aqueous cleavage of the Si-Sb bond of SiH2(OH)-SbH2 (a cluster model of antimony-doped silicon) by F⁻ with NH4⁺, reactants plus 3 explicit H2O, preformed etchant complex conc. 1 M, associative mechanism; LC-ωPBE-D3(BJ)/SMD//B3LYP-D4 (remark: this method missed its lab check; in ωB97M-V/SMD it lies below a neighboring minimum, so is no barrier from that side); Gibbs energy of the second transition state relative to the separated reactants (Si-Sb breaks, 25 °C) 28.1 kJ/mol
Al(acac)I2 on the Al-terminated Ni2Al3(10-11) slab, acac: acetylacetonate; RPBE//rev-vdW-DF2 (remark: the same calculation in rev-vdW-DF2 missed its lab check; some starts fell apart, so it may be short-lived); adsorption energy (negative if bound) -0.91 eV; formation energy (against Al(s), CH4(g), H2O(g), HI(g) and H2(g)) 1.61 eV